DFT results

| crystal | symmetry | system | method | remark | result |
|---|---|---|---|---|---|
| Pb3C2Ge | P3m1 | - | PET-OMat-S (machine-learned potential) | without LO-TO splitting | maximum zone-center phonon frequency (no LO-TO splitting) 438 cm^-1 |
| InVSe4 | P21/c, No. 14 | +0.5% uniaxial strain along [010] | GGA-PBEsol | - | a 6.259 Å; lattice parameter b 6.377 Å; unit-cell edge length c 6.353 Å; crystal density 6.312 g/cm3; mean nearest-neighbour distance 2.509 Å; minimum distance from Se to its nearest neighbors 2.441 Å |
| Pb2AlNbO6 | Amm2, No. 38 | - | LDA | - | V/N 11.9 Å3/atom |
| Ca2RuSnO6 | P4/mmm, No. 123 | on the lattice of Pb2RuSnO6 | SCAN | doubtful: a missing or small moment may come from starting with too little spin, or none | magnetic moment per atom 0.00 Bohr magnetons per atom |